Task: estimate the RPBE//rev-vdW-DF2 result for the reaction Ni(iPr-dad)* → Ni* + iPr-dad* on Al-terminated NiAl(100) (iPr-dad: 1,4-diisopropyl-1,4-diazabutadiene) (remark: the saddle has no imaginary mode on a rigid slab; the barrier may be too low, as DFT didn't follow the whole path; an earlier saddle may be higher).
Answer: E$_{TS}$ − E$_{IS}$, with the adsorbed reactant as initial state 0.84 eV

Q: What does rev-vdW-DF2 give for CH$_3$CH$_2$OH* → CH$_2$CH$_2$OH* + H* on Ru(0001) precovered with 1.3 dmpd nm⁻² (1.59 nm² cell, dmpd: 2,4-dimethylpentadienyl) (remark: this method missed its lab check on clean surfaces' barriers)?
A: The E$_{TS}$ − E$_{IS}$, with the adsorbed reactant as initial state is 0.64 eV and the E$_a$ of the reverse step, with the products adsorbed apart as the reference is 0.82 eV.

Task: estimate the rev-vdW-DF2 result for the reaction Al(CH3CH(CH2)CH3)2Cl* → Al(CH3CH(CH2)CH3)2* + Cl* on Al/Ru-terminated RuAl(110) (remark: this method missed its lab check).
Answer: E$_{TS}$ − E$_{IS}$, with the adsorbed reactant as initial state 0.33 eV and transition-state energy referenced to the vapour-phase reactant -2.28 eV

Q: What does RPBE//rev-vdW-DF2 give for the reaction N2O* → NO* + N* on Rh(111) precovered with 3.0 CH2CHCH2 per nm² (1.01 nm² cell) (remark: the reactant is unbound in this method, so this means little)?
A: The E$_{TS}$ − E$_{IS}$, with the adsorbed reactant as initial state is 0.37 eV.

Task: estimate the RPBE//rev-vdW-DF2 result for the reaction Ir(EtCp)(cod)* → Ir(cod)* + (EtCp)* on Ir(111) precovered with 5.6 CO per nm² (1.61 nm² cell, cod: 1,5-cyclooctadiene) (remark: the barrier may be too high, as the path starts above the reactants' lowest state; DFT didn't follow the whole path; the reactant is unbound in this method, so this means little).
Answer: E$_{TS}$ − E$_{IS}$, with the adsorbed reactant as initial state 1.87 eV

Q: What does rev-vdW-DF2 give for the reaction cyclo[CH(SiI2)CHCHCHCH]* → (Cp)* + SiI2* on Ni/Si-terminated NiSi(010) (axes b < a < c) (remark: this method missed its lab check; a bond is so stretched that an adsorbate may be little more than its pieces; the barrier may be far too high, as the path may not begin at the reactant's lowest pose)?
A: The E$_{TS}$ − E$_{IS}$, with the adsorbed reactant as initial state is 1.06 eV.

Q: What does r²SCAN+rVV10//rev-vdW-DF2 give for the reaction Hf(NH3)I4* → Hf(NH3)I3* + I* on Hf/N-terminated HfN(100) (remark: the same calculation in rev-vdW-DF2 missed its lab check)?
A: The E$_{TS}$ − E$_{IS}$, with the adsorbed reactant as initial state is 0.47 eV.

Q: What does rev-vdW-DF2 give for the elementary step chd* → cyclo[CH$_2$CHCHCHCHCH]* + H* on Mo(110) with coadsorbed CH$_2$CHCHCH$_2$ at 1.8 per nm² (1.12 nm² cell, chd: 1,3-cyclohexadiene) (remark: this method missed its lab check on clean surfaces' barriers; the layer has a lower arrangement that the search missed)?
A: The E$_{TS}$ − E$_{IS}$, with the adsorbed reactant as initial state is 0.19 eV and the coverage-induced shift of the transition-state energy from its clean-surface value, both relative to the gas phase is 0.22 eV.

Task: estimate the optB88-vdW//rev-vdW-DF2 result for Co(CH$_2$CHCH$_2$)(CO)$_3$* → Co(CO)$_3$* + CH$_2$CHCH$_2$* on Si-terminated CoSi$_2$(111) with 2.7 N(CH$_3$)$_2$ nm⁻² preadsorbed (slab area 1.49 × 10⁻¹⁴ cm² per cell) (remark: the same calculation in rev-vdW-DF2 missed its lab check on clean surfaces' barriers; the path may rise further; a lower path may have been missed; only an estimate, as no saddle converged).
Answer: E$_{TS}$ − E$_{IS}$, with the adsorbed reactant as initial state 0.96 eV and transition-state energy referenced to the vapour-phase reactant 0.03 eV

Task: estimate the rev-vdW-DF2 result for MoOCl$_4$* → MoOCl$_3$* + Cl* on I-precovered, Si-terminated Mo$_3$Si(110) (5.2 I/nm²) (slab area 1.35 × 10⁻¹⁴ cm² per cell) (remark: this method missed its lab check on clean surfaces' barriers; only an estimate, as no saddle converged).
Answer: E$_{TS}$ − E$_{IS}$, with the adsorbed reactant as initial state 0.54 eV

Task: estimate the RPBE//rev-vdW-DF2 result for the reaction AlCpCl* → Al(Cp)* + Cl* on Al/Cu-terminated θ-CuAl2(101) (remark: the top lies below the separated reactants or products).
Answer: E$_{TS}$ − E$_{IS}$, with the adsorbed reactant as initial state -0.04 eV

Task: estimate the optB88-vdW//rev-vdW-DF2 result for the reaction IrCl(CO)3* → IrCl(CO)2* + CO* on Si-terminated IrSi(011) (axes b < a < c) precovered with 10.2 H per nm² (slab area 1.57 × 10⁻¹⁴ cm² per cell) (remark: the same calculation in rev-vdW-DF2 missed its lab check on clean surfaces' barriers; the layer rearranges into a higher form than its reference, and a lower one may exist).
Answer: E$_{TS}$ − E$_{IS}$, with the adsorbed reactant as initial state 0.02 eV, transition-state energy referenced to the vapour-phase reactant -1.87 eV and coverage-induced shift of the transition-state energy from its clean-surface value, both relative to the gas phase 0.95 eV

Task: estimate the r²SCAN+rVV10//rev-vdW-DF2 result for the reaction SiCl3CH3* → CH3* + SiCl3* on Si/Ti-terminated C54-TiSi2(131) (axes a < b < c) (remark: the same calculation in rev-vdW-DF2 missed its lab check; the path may rise further; only an estimate, as no saddle converged; further bonds break past the saddle).
Answer: E$_{TS}$ − E$_{IS}$, with the adsorbed reactant as initial state 0.68 eV and transition-state energy referenced to the vapour-phase reactant -0.33 eV

Q: What does r²SCAN+rVV10//rev-vdW-DF2 give for the decomposition of surface-bound CH$_2$CC to surface-bound CH$_2$ and C2 on aluminum-terminated Ni$_2$Al$_3$(10-11) (remark: the same calculation in rev-vdW-DF2 missed its lab check)?
A: The E$_{TS}$ − E$_{IS}$, with the adsorbed reactant as initial state is 1.30 eV.

Task: estimate the RPBE//rev-vdW-DF2 result for Si$_2$Cl$_6$(ads) → 2 SiCl$_3$(ads) on NbSi$_2$(10-12) (Si-terminated) with a preadsorbed Si coverage of 3.9 nm⁻² (slab area 1.53 × 10⁻¹⁴ cm² per cell) (remark: the search may have missed a lower arrangement of the layer; DFT didn't follow the whole path; the reactant is unbound in this method, so this means little).
Answer: E$_{TS}$ − E$_{IS}$, with the adsorbed reactant as initial state 0.62 eV

Task: estimate the r²SCAN+rVV10//rev-vdW-DF2 result for the reaction Sc(acac)3* → Sc(CH3C(O)CHC(CH2)O)(acac)2* + H* on Al/Sc-terminated Al3Sc(111) precovered with 3.4 C2H5 per nm² (2.03 nm² cell, acac: acetylacetonate) (remark: the same calculation in rev-vdW-DF2 missed its lab check on clean surfaces' barriers; the layer rearranges into a higher form than its reference, and a lower one may exist).
Answer: E$_{TS}$ − E$_{IS}$, with the adsorbed reactant as initial state 1.12 eV

Task: estimate the r²SCAN+rVV10//rev-vdW-DF2 result for the TaN(10-11) surface reaction CH$_3$O* → HCHO* + H* (ε phase, N-terminated slab) (remark: the same calculation in rev-vdW-DF2 missed its lab check).
Answer: E$_{TS}$ − E$_{IS}$, with the adsorbed reactant as initial state 1.17 eV

Q: What does rev-vdW-DF2 give for the reaction cyclo[C(CH3)(Si)CHCHCHCH]* → (MeCp)* + Si* on Sc/Si-terminated ScSi(010) (axes c < a < b) (remark: this method missed its lab check)?
A: The E$_{TS}$ − E$_{IS}$, with the adsorbed reactant as initial state is 0.17 eV.

Q: What does optB88-vdW//rev-vdW-DF2 give for the surface reaction SiHCl$_3$_ad → SiHCl$_2$_ad + Cl_ad on Si-terminated WSi$_2$(112) (tetragonal phase) in the presence of 14.5 coadsorbed F per nm² (slab area 1.24 × 10⁻¹⁴ cm² per cell) (remark: the same calculation in rev-vdW-DF2 missed its lab check on clean surfaces' barriers; the surface itself rearranges; the layer rearranges into a lower form than its reference; the layer has a lower arrangement that the search missed; counts from the reactant's rearranged layer; the top may be too high, as its layer is in a higher form than the reactant's; may include a further rebuilding of the surface; only an estimate, as no saddle converged)?
A: The E$_{TS}$ − E$_{IS}$, with the adsorbed reactant as initial state is 2.16 eV.

Q: What does optB88-vdW//rev-vdW-DF2 give for the reaction Al(iPr-amd)Cl* → Al(iPr-amd)* + Cl* on Al/Cu-terminated η2-CuAl(001) (axes b < c < a) (iPr-amd: N,N'-diisopropylacetamidinate) (remark: the same calculation in rev-vdW-DF2 missed its lab check)?
A: The E$_{TS}$ − E$_{IS}$, with the adsorbed reactant as initial state is 1.04 eV.

Q: What does r²SCAN+rVV10//rev-vdW-DF2 give for the SiBrCl$_3$* → SiCl$_3$* + Br* elementary reaction on Si-terminated ZrSi$_2$ ((021) facet, axes c < a < b) (remark: the same calculation in rev-vdW-DF2 missed its lab check; DFT didn't follow the whole path)?
A: The E$_{TS}$ − E$_{IS}$, with the adsorbed reactant as initial state is 0.29 eV and the transition-state energy referenced to the vapour-phase reactant is -0.12 eV.

Q: What does optB88-vdW//rev-vdW-DF2 give for H atom transfer from adsorbed CH$_3$CH$_2$CH$_2$ to the Si-terminated Mo$_5$Si$_3$(110) surface, leaving CH$_3$CHCH$_2$* (remark: the same calculation in rev-vdW-DF2 missed its lab check)?
A: The E$_{TS}$ − E$_{IS}$, with the adsorbed reactant as initial state is 1.16 eV.

Task: estimate the r²SCAN+rVV10//rev-vdW-DF2 result for BHOC(CH$_3$)(CHC(CH$_3$)(O))* → BH* + acac* on Pt(111) (acac: acetylacetonate) (remark: the same calculation in rev-vdW-DF2 missed its lab check).
Answer: E$_{TS}$ − E$_{IS}$, with the adsorbed reactant as initial state 1.05 eV

Task: estimate the RPBE//rev-vdW-DF2 result for the elementary step CH$_3$CH* → CH$_2$CH* + H* on D0₂₃-type ZrAl$_3$(110) with Al termination.
Answer: E$_{TS}$ − E$_{IS}$, with the adsorbed reactant as initial state 1.35 eV